1. bare Mo(110) vs. a-Ta$_2$O$_5$ (4.7 OH/nm²), initial uptake of bis(acetylacetonato)dioxomolybdenum with no inhibitor, precursor at 10 Pa: transition-state theory on r2SCAN+rVV10 (no better than guessing on published processes) (remark: this method missed its lab check on sticking probabilities; first steps on ideal surfaces, not a film's selectivity; one patch of a glass that a learned potential made; the slab has a lower form; this approach missed its lab check on selectivity; uptake on Mo(110) may be too high; uptake on Ta2O5 may be too high) log10 of the uptake rate on Mo(110) over that on Ta2O5 (150 °C) 0.0, log10 of the uptake rate on Mo(110) over that on Ta2O5 (250 °C) 0.0, log10 of the uptake rate on Mo(110) over that on Ta2O5 (350 °C) 0.0